Crystal  Case  Theory  Remark  Result
hydroxylated wurtzite ZnO(0001), OH_br density = 5.6 nm⁻² (br = bridging)  reaction O-H* + O-ZnEt* → (O)2Zn* + C2H6 (later ligand exchange; following O-H* + ZnEt2 → O-ZnEt* + C2H6; the grafted Zn is bonded to one O and one OH of the surface), A = 1.08 nm² per surface cell  ωB97M-V//r2SCAN+rVV10  r2SCAN+rVV10 missed its lab check on barriers; may be largely strain; the polar slab has an unscreened field  activation energy 1.68 eV; barrier for the back reaction of the adsorbed products 0.88 eV
amorphous Si3N4 with 4.3 NH2 and 4.3 NH per nm²  reaction N-H* + SiH3Cl → N-SiH3* + HCl, 1.16 nm² cell  optB88-vdW//r2SCAN+rVV10  r2SCAN+rVV10 missed its lab check on barriers; its edge-sharing tetrahedra may be unusually reactive; one patch of a glass that a learned potential made; the slab has a lower form  barrier height measured from the adsorbed state 0.67 eV; ΔE‡ relative to the separated reactants -0.22 eV